Calculated properties

When Ga2S2Se in C2/m, monoclinic is calculated with rev-vdW-DF2, the calculated E_g is 0.00 eV. We ran HSE12s on RuCo2Ni2 in C2/m, monoclinic and found that its calculated E_g is 0.00 eV. When scheelite-type UGeO4 is calculated with PBEsol+U (remark: doubtful), the calculated E_g is 0.00 eV. When Ru4Ga in I4/m, tetragonal is calculated with DFT-HSE06, the calculated E_g is 0.00 eV. When a (110) film of Mg3Zn2In (about 9 Å thick (on the ordered crystal's own axes), with Li for the outermost Mg) is calculated with DFT-HSE06, the calculated E_g is 0.00 eV. We ran DFT-HSE06 on LaY3Cu4S4Te4 in P1, triclinic and found that its calculated E_g is 1.16 eV. We ran DFT-r2SCAN on the (11-20) surface of CsGaBiH in P3m1 (11.3 Å film) and found that its calculated E_g is 1.44 eV. When the (110) face of NbReS2Te2 in Imm2, orthorhombic (t_film = 15.3 Å) is calculated with DFT-HSE06, the calculated E_g is 0.00 eV. We ran r2SCAN+SOC on the (110) face of ZrAgZn2 in Fm-3m, cubic (t_film = 9.0 Å) and found that its calculated E_g is 0.00 eV. We ran r2SCAN+rVV10 on Ca2Ir2RuAu in C2/m, monoclinic and found that its calculated E_g is 0.00 eV. We ran DFT-PBEsol on Ba4In2Te5Se3 in P1 and found that its calculated E_g is 0.00 eV. We ran rev-vdW-DF2 on a freestanding sheet of SbSe2 in P-3m1, trigonal (1 ML) and found that its calculated E_g is 0.00 eV. When PdCo2NiGe2 in P3m1 is calculated with optB86b-vdW, the calculated E_g is 0.00 eV. We ran DFT-HSE06 on a (010)-oriented film of TiIr (t_film ≈ 8 Å, surface ∥ parent {110}_tet) and found that its calculated E_g is 0.00 eV. When the (11-20) face of BaLaPd2P2 in P-3m1, trigonal (t_film = 6.3 Å) is calculated with DFT-PBEsol, the calculated E_g is 0.00 eV. When GaSnTe in C2/m, monoclinic is calculated with DFT (LDA), the calculated E_g is 0.00 eV. When the (100) face of Nb2S in C2/m, monoclinic (t_film = 20.4 Å) is calculated with DFT-HSE06, the calculated E_g is 0.00 eV. When a (110)-oriented film of HfTiMoNi (approximately 9 Å thick, with Pt on the outermost Ni sites) is calculated with DFT-HSE06, the calculated E_g is 0.00 eV. We ran DFT-HSE06 on the (11-20) surface of Ti4InGeC2 in P-6m2 (4.6 Å film) and found that its calculated E_g is 0.00 eV. We ran DFT-r2SCAN on the (11-20) face of WTi2SiC4 in P3m1, trigonal (t_film = 8.1 Å) and found that its calculated E_g is 0.00 eV. When the (001) surface of LiLaGe2 in Pnma (21.5 Å film) is calculated with DFT (LDA), the calculated E_g is 0.00 eV. We ran optB88-vdW on the (110) surface of Cr5Ir in P4/mmm (4.0 Å film) and found that its calculated E_g is 0.00 eV. We ran DFT-PBEsol on the (010) face of MgInBi in Pnma, orthorhombic (t_film = 10.0 Å) and found that its calculated E_g is 0.00 eV. When TaMoAs2 in P-3m1 is calculated with DFT-HSE06, the calculated E_g is 0.00 eV. When the (110) face of SrGeN2 in I-42d, tetragonal (t_film = 8.0 Å) is calculated with DFT-HSE06, the calculated E_g is 2.97 eV. We ran DFT-r2SCAN on chromium nitride (CrN) in I4/m, tetragonal and found that its calculated E_g is 0.00 eV. When CsK3Li2Sb2 in Pm is calculated with PBEsol+D3, the calculated E_g is 0.77 eV. We ran rMGGAC on Hf6HgBiPb in P-6, hexagonal and found that its calculated E_g is 0.00 eV. We ran HSE12s on the (010) face of silver permanganate (AgMnO4) in P21/c, monoclinic (t_film = 4.2 Å) and found that its calculated E_g is 2.26 eV. When the (100) face of InAl8 in I4/mmm, tetragonal (t_film = 17.6 Å) is calculated with DFT-r2SCAN, the calculated E_g is 0.00 eV. We ran DFT-HSE06 on the (11-20) face of Ti6Ta2Mo in P-3, trigonal (t_film = 3.9 Å) and found that its calculated E_g is 0.00 eV. We ran GW (G₀W₀@r2SCAN) on KAgF6 in R-3m, rhombohedral and found that its calculated E_g is 5.31 eV.